Computed values

| Formula | Case | Functional | Remark | ¹⁷⁵Lu isotropic hyperfine parameter a [MHz] | Anisotropic ¹⁷⁵Lu hyperfine constant b (A∥ = a + 2b) [MHz] |
|---|---|---|---|---|---|
| m-HfO₂ | Zr-Lu pair (Zr_Hf–Lu_Hf), charge +1, spin 1, about C1 symmetry, nucleus: Lu with 7 O at 2.13 to 2.43 Å, part of the defect, 2.25 Å from the atom with the most spin | r2SCAN on HSE06 geometries | the isotropic part lacks core polarization | -10.3 | 4.15 |